DFT results

With SevenNet-0 (machine-learned potential), we obtain for Ti2TaNbBi2 in P4mm (1/1 SL) a bulk modulus of 108 GPa.
Calculations on LaZrScSi in Amm2 (1/1 SL) with PET-MAD-S 1.6 (machine-learned potential) yield a shear modulus (Hill average) of 25.64 GPa, a Young's modulus (Hill average) of 67.40 GPa, a highest zone-centre vibration of the computed cell of 226.2 cm⁻¹, a Poisson's ratio (Hill average) of 0.314, a longitudinal speed of sound in a polycrystal of 4.324 km/s and a transverse speed of sound in a polycrystal of 2.250 km/s.
With rev-vdW-DF2, we obtain for a two-dimensional crystal of SnAsSe3 (untwisted bilayer, Se over a subsurface Se site of the other layer) a work function of 5.3 eV.
Calculations on HfBi2 in P4/nmm with PBEsol yield a density of states within about 0.4 eV of the Fermi level of 0.387 states/eV per atom, a shear modulus (Hill average) of 34.05 GPa, a Young's modulus (Hill average) of 89.62 GPa, an elastic constant C11 of 114.1 GPa, an elastic constant C12 of 87.01 GPa and an elastic constant C13 of 43.12 GPa.
With PBEsol, we obtain for YS2 in Immm a hole mass (harmonic mean over directions) of 0.473 m_e and a median energy of the optical transitions of 5.218 eV.
Calculations on AlInSe2 in Pmmn (2 + 2 superlattice) with r²SCAN yield a volume of 25 Å³ per atom.
Calculations on HfAuIn in F-43m with LDA yield a hole mass (harmonic mean over directions) of 0.538 m_e.
Calculations on Ag2AlGaO4 in P-3m1 (3/3 SL) with r2SCAN+D3(BJ) yield a hole mass (harmonic mean over directions) of 1.005 m_e.